Calculated properties

With LAK on r²SCAN geometries, we obtain for a Ga atom (bonded to 4 O; 3.59 Å from the defect) at an O vacancy holding one H (charge +1; as H on metal; the missing O was bonded to 2 In and 1 Ga; nearest metals Ga at 1.5 Å, In at 2.2 Å, In at 2.7 Å, Ga at 3.5 Å and Ga at 3.6 Å) in a-InGaZnO4 model prepared by cooling at 270 K/ps (remark: such values missed their lab check; a learned potential made the glass) a C_Q(⁷¹Ga) of -11.1 MHz.